crystal	symmetry	system	theory	result
cobalt disilicide	-	[11-2]-oriented open step edge on the (111) face, fluorite structure, unreconstructed, terraces terminated by a complete Si-Co-Si trilayer, single-layer step, from vicinal (153) with terrace width 5.6 Å, third most stable edge termination in PBEsol at mid-range chemical potentials, lowest-coordinated atom 4-fold Co, Si deficit of 1 per period relative to bulk plus terraces, for the 6-fold coordinated Co atom (2.76 Å cutoff)	DFT (PBEsol)	displacement u⊥ from the bulk lattice site (normal to the vicinal plane, positive outwards) 0.00 angstrom; mean bond-length relaxation (d − d_bulk)/d_bulk -0.7 %; εd − EF (occupied states only) -2.00 eV
BN	P63/mmc	(10-10) surface, layered hexagonal structure, 17.3 Å slab, relaxed in the 1×1 cell, cut between atomic planes 1.44 Å apart, with B and N outermost on both sides, for the outermost N atom	r2SCAN+rVV10	outward relaxation relative to the bulk-terminated position -0.29 angstrom; in-plane displacement from the bulk position 0.90 angstrom; Bader charge -2.27 e; nearest N–B separation 1.449 angstrom
Mo	Im-3m	step along [1-11] on the (110) surface, unreconstructed, one layer high, from the vicinal (6 5 -1) surface with terraces 14.1 Å wide, mean over the Mo atoms with 10 neighbours within 3.25 Å	DFT (PBEsol)	displacement u⊥ from the bulk lattice site (normal to the vicinal plane, positive outwards) -0.09 angstrom; mean bond-length relaxation (d − d_bulk)/d_bulk -1.3 %; εd − EF (occupied states only) -2.35 eV
cobalt metal	P63/mmc, #194	[1-100]-oriented open step edge on the (0001) face, mean for Co atoms coordinated by 9 atoms within 2.92 Å, non-reconstructed (1 1 -2 10) vicinal with terraces of width 6.1 Å, averaged over the alternating pair of single-height steps	DFT (PBEsol)	displacement u⊥ from the bulk lattice site (normal to the vicinal plane, positive outwards) -0.05 angstrom; mean bond-length relaxation (d − d_bulk)/d_bulk -1.1 %; εd − EF (occupied states only) -2.06 eV; on-site magnetic moment m 1.69 μ_B